With HSE06 on r2SCAN+rVV10 geometries, we obtain for Mg/W co-substituted Pca2₁ ZrO$_2$ (Mg on 3.12% of cation sites, W on 3.12% of cation sites) (stress-free, one quasi-random Zr30MgWO64 cell, uniform polarization reversal with oxygen crossing the cation planes, through Pbcm) (remark: not checked against measurements) a switching barrier of 161.3 meV per formula unit.

With harmonic transition-state theory on rev-vdW-DF2, we obtain for the reaction Al(dmap)Cl2* → AlCl2* + dmap* on Al-terminated Ni2Al3(10-11) (dmap: 1-dimethylamino-2-propoxide) (remark: this method missed its lab check on barriers; DFT didn't follow the whole path) a log10 of the forward rate constant in s⁻¹ (200 °C) of 1.6, a log10 of the forward rate constant in s⁻¹ (300 °C) of 3.7, a log10 of the forward rate constant in s⁻¹ (400 °C) of 5.2, a log10 of the backward rate constant in s⁻¹ (300 °C, per site at unit coverages) of 3.9 and a log10 of the reaction probability per collision from the gas (300 °C) of 0.0.

Calculations on an O atom (of a hydroxyl; neighbours Zn at 2.06 Å (which has 4 O), Zn at 2.07 Å (4 O), Zn at 2.12 Å (4 O); H at 0.972 Å; 0.97 Å from the defect) at interstitial H (charge +1; as a hydroxyl; nearest metals Zn at 2.3 Å, Zn at 2.4 Å, Zn at 2.5 Å, Zn at 2.8 Å and In at 3.3 Å) in amorphous indium-zinc oxide (1:3 In:Zn) with HSE06 ΔSCF on r2SCAN geometries (remark: a learned potential made the glass; includes a lasting rearrangement of the glass; without the cell's charged background, about 0.2 eV higher per unit of positive charge) yield a core-level O 1s binding-energy shift (relative to its element's mean in the defect-free film) of 1.41 eV.

Calculations on the reaction OH* + H* → O* + H2(g) (elimination from an adsorbed fragment; the group's H leaves with the other site's H, and its O atom bonds to that site) at two bonded surface atoms (Al-OH and N-H) on otherwise clean AlN(10$\bar{1}$0) (1.23 nm² cell) with r2SCAN+rVV10 yield a length of the new O-N bond in the product of 1.55 Å.

With r2SCAN meta-GGA, we obtain for an O atom (bonded to 2 Ga and 2 Zn at 1.92 to 2.14 Å) in amorphous In-Ga-Zn-O (In:Ga:Zn = 1:3:2) (defect-free, quenched sample 8) (remark: such values missed their lab check; a learned potential made the glass) a quadrupole coupling C_Q of ¹⁷O of 2.49 MHz and a field-gradient asymmetry η of 0.57.

Calculations on a free-standing 0.85 nm diameter [001] nanowire of Ta2Si (I4/mcm) (18 atoms per repeat, as Ta12Si6, 300 K, current along the wire) with PBEsol on rescaled r2SCAN geometries (remark: not checked against measurements; functionals differ widely on its moments; very sensitive to the Fermi level) yield a ballistic conductance of 2.05 G₀, a ballistic conductance per cross-sectional area of 0.281 ×10¹⁵ S/m², a ratio to the bulk's ballistic conductance per area of 0.561 and a ratio to the bulk's conductivity (at the same constant relaxation time) of 0.224.

Calculations on the band of the antisymmetric Si-C stretch of CH3 bonded to Si (mixed with the motion of the slab's own bonds; rock of CH3 bonded to Si; 2 modes per cell) at the reacting site before the step O-SiMe3* + SiCl4 → O-SiCl3* + SiMe3Cl (earlier: SiMe3(NMe2) binds at O-H and loses NMe2 as HNMe2) on α-cristobalite SiO$_2$(101) surface with 4.9 single silanol groups per nm² (1.6 nm² cell) with GGA-PBEsol (remark: not checked against measurements; less sure, as it couples to atoms that were held; rough, from few k-points) yield an infrared intensity (per cell, summed over both in-plane directions) of 260 km/mol.

Calculations on the reaction La-O + H2 → La-H + H-O of one molecule with one La-O bond in amorphous La2O3 (at one 2.41 Å bond picked as typical, with the attacked La bonded to 7 O, and the leaving O to 3 La at angles of 104° and 122° to the bond) with rev-vdW-DF2 on r2SCAN+rVV10 geometries (remark: not checked against measurements; a learned potential made the glass; other bonds change too; the search is unsure in glasses with a metal; includes a lasting rearrangement of the glass) yield an energy of the molecule beside the bond before it reacts (relative to the free gas and the empty glass) of 0.56 eV.

With r2SCAN meta-GGA, we obtain for Ga-site-doped GaAs (F-43m) with 3.4×10²⁰ Pb atoms per cm³ (1.56% of that sublattice) (periodic array of neutral dopants, at the undoped r2SCAN lattice, no spin-orbit coupling) (remark: not checked against measurements; its carriers are neither clearly free nor bound) a shift of the valence band edge on doping (aligned at the host's cores) of -0.006 eV, a spectral weight kept by the valence band edge of 99 % and a share of the valence band edge on Pb of 0.6 %.

Calculations on monoclinic P21/c ZrO$_2$ with 3.12% cation-site Zn doping and 1.56% of O sites vacant for charge compensation (clamped to the polar phase's (001) plane at +2% biaxial strain, in its own lowest orientation, one quasi-random Zr31ZnO63 cell) with HSE06 on r2SCAN+rVV10 geometries (remark: not checked against measurements) yield a highest filled level relative to the polar Pca21 film's (aligned at the anions) of -0.04 eV and a lowest empty level relative to the polar Pca21 film's (aligned at the anions) of 0.23 eV.

Calculations on the etch step (*N)2SiF2 + HF(g) → (*N)SiF3 + *NH (HF breaking the Si-N back bond; once the site has reacted with 1 HF) on β-Si3N4(10-10) with 4.5 NH2 and 4.5 NH per nm² (1.32 nm² cell) with r2SCAN+rVV10 (remark: not checked against measurements) yield an adsorption energy before reaction (negative if bound) of -0.93 eV and a reaction energy (from the separated reactants to the product) of -1.12 eV.

Calculations on a complex of substitutional Al on the Si site and substitutional Al on the Si site in hafnon (hafnium orthosilicate) (charge 0, atom: Al with 4 O at 1.70 to 1.86 Å, part of the defect) with PBEsol ΔSCF on r2SCAN geometries (remark: such values missed their lab check, which had only other elements) yield a core-level Al 2p binding-energy shift (relative to Al on Si's site at charge -1) of 0.98 eV.